| Formula | Case | Method | Remark | ¹⁷O quadrupolar coupling constant C_Q [MHz] |
|---|---|---|---|---|
| amorphous form of InGaZnO4 | O atom (bonded to 3 In and 1 Ga at 1.98 to 2.24 Å), quenched, defect-free, sample ID 5 | HSE06 on r2SCAN geometries | such values missed their lab check; a learned potential made the glass | 2.19 |